Calculations on CaAg2S2 (space group P-3m1) (at 10 GPa) with DFT-PBEsol yield a hole conductivity effective mass (directional harmonic mean) of 0.384 mₑ and a median optical transition energy of 5.060 eV.
With DFT-r2SCAN, we obtain for ordered Cs2Cd0.5Zn0.5Pb (space group C2/m) a hole conductivity effective mass (directional harmonic mean) of 0.818 mₑ.
Calculations on NaLuTe2 (space group R-3m) with vdW-DF-cx yield a hole conductivity effective mass (directional harmonic mean) of 0.294 mₑ.
With DFT-HSE06, we obtain for Rb3NaAu2Sb2 (space group Pm) (on the lattice of K3NaAu2Sb2) (remark: doubtful) a hole conductivity effective mass (directional harmonic mean) of 1.392 mₑ.
With r2SCAN+D3(BJ), we obtain for Sn6H16O4P2 (space group P-1) a hole conductivity effective mass (directional harmonic mean) of 1.365 mₑ.
With GLLB-SC, we obtain for CsBrCl2 (caesium dichlorobromide) (space group P6_3/mmc) (remark: doubtful) a hole conductivity effective mass (directional harmonic mean) of 2.858 mₑ.
With DFT-PBEsol, we obtain for MgCd5Se3Te3 (space group Pm) a hole conductivity effective mass (directional harmonic mean) of 0.178 mₑ.
With DFT-r2SCAN, we obtain for Na3TeF (space group Pm-3m) (+1% biaxial strain parallel to (001)) a hole conductivity effective mass (directional harmonic mean) of 0.819 mₑ, a strain energy of 1.423 meV/atom and an average of the two in-plane principal stresses (tension taken as positive) of 0.771 GPa.
Calculations on C16H28CuN2O2 (space group C2/c) with r2SCAN+D3(BJ) (remark: doubtful) yield a hole conductivity effective mass (directional harmonic mean) of 6.004 mₑ.
With N12, we obtain for MgCu2SiS4 (space group I-42m) a hole conductivity effective mass (directional harmonic mean) of 0.775 mₑ, a Voigt–Reuss–Hill shear modulus of 32.48 GPa, an isotropic Young's modulus in the Voigt–Reuss–Hill (VRH) scheme of 85.94 GPa, a single-crystal elastic constant C11 of 112.8 GPa and a single-crystal elastic constant C12 of 71.25 GPa.
Calculations on Mg2YSbO6 (space group R3) (under +2.4% shear between [0001] and [1-100]) with DFT-PBEsol (remark: doubtful) yield a hole conductivity effective mass (directional harmonic mean) of 3.599 mₑ.
With r2SCAN+rVV10, we obtain for Be2Zn5S7 (space group R3m) a hole conductivity effective mass (directional harmonic mean) of 0.557 mₑ.
With rVV10, we obtain for C16H10ZnN4O2 (space group P-1) (at 2 GPa) a hole conductivity effective mass (directional harmonic mean) of 1.966 mₑ.
Calculations on Al2PAs (space group Pmn21) (-1.2% uniaxial strain along [010]) with vdW-DF-cx yield a hole conductivity effective mass (directional harmonic mean) of 0.403 mₑ.
With vdW-DF2, we obtain for Ba2MgF6 (space group I4/mmm) (remark: doubtful) a hole conductivity effective mass (directional harmonic mean) of 3.123 mₑ.
Calculations on Mo2O2ICl7 (space group P1) (+1.5% biaxial strain in the (100) plane) with rev-vdW-DF2 (remark: doubtful) yield a hole conductivity effective mass (directional harmonic mean) of 2.691 mₑ.
With DFT-r2SCAN, we obtain for MgPbHg6Se8 (space group Pm) (remark: doubtful) a hole conductivity effective mass (directional harmonic mean) of 1.091 mₑ.
Calculations on Cs2SiS3 (space group C2/m) with DFT-r2SCAN (remark: doubtful) yield a hole conductivity effective mass (directional harmonic mean) of 2.171 mₑ.
With N12, we obtain for KTlI2 (space group R-3m) (pressurized to 2 GPa) a hole conductivity effective mass (directional harmonic mean) of 0.830 mₑ.
Calculations on Na2AgTlF6 (space group R3) (pressurized to 2.5 GPa) with DFT-HSE06 (remark: doubtful) yield a hole conductivity effective mass (directional harmonic mean) of 6.864 mₑ.
Calculations on La5AgSe8 (space group I-4) with DFT-PBEsol yield a hole conductivity effective mass (directional harmonic mean) of 1.233 mₑ.
Calculations on CsRbCdFeH6 (space group P3m1) with DFT-HSE06 (remark: doubtful) yield a hole conductivity effective mass (directional harmonic mean) of 8.975 mₑ.
With LMBJ, we obtain for CdSnZn2O4 (space group Pmm2) (remark: doubtful) a hole conductivity effective mass (directional harmonic mean) of 6.589 mₑ.
Calculations on rhombohedral indium(III) oxide (under +2.25% shear between [1-100] and [11-20]) with HLE16 (remark: doubtful) yield a hole conductivity effective mass (directional harmonic mean) of 2.022 mₑ.
With PBEsol+D3(BJ), we obtain for Cd2Sn2SiO8 (space group C2/m) (remark: doubtful) a hole conductivity effective mass (directional harmonic mean) of 1.415 mₑ.
Calculations on Ca3LaNP2 (space group Immm) with DFT-r2SCAN (remark: doubtful) yield a hole conductivity effective mass (directional harmonic mean) of 0.496 mₑ.
With optB88-vdW+SOC, we obtain for TiMnIrSn (space group F-43m) (remark: doubtful: the gap is so narrow that the bands may be inverted) a hole conductivity effective mass (directional harmonic mean) of 0.833 mₑ.
Calculations on LiSrHfNbO6 (space group F-43m) with WC (remark: doubtful) yield a hole conductivity effective mass (directional harmonic mean) of 1.457 mₑ.
With DFT-PBEsol, we obtain for GaSiO3 (space group P-31m) (under +0.75% shear between [1-100] and [0001]) a hole conductivity effective mass (directional harmonic mean) of 0.575 mₑ, a strain energy of 0.086 meV/atom and a shear stress component of 0.312 GPa.
With DFT-PBEsol, we obtain for BaMgAg2V2O8 (space group P-3) (remark: doubtful) a hole conductivity effective mass (directional harmonic mean) of 2.157 mₑ.
Calculations on K2BaMnV2O8 (space group P-3m1) with DFT-r2SCAN (remark: doubtful) yield a hole conductivity effective mass (directional harmonic mean) of 8.078 mₑ.
With WC, we obtain for BeMnS2 (space group I-42d) (at 3 GPa) a hole conductivity effective mass (directional harmonic mean) of 1.245 mₑ and a max. atomic spin moment ms of 3.747 Bohr magnetons.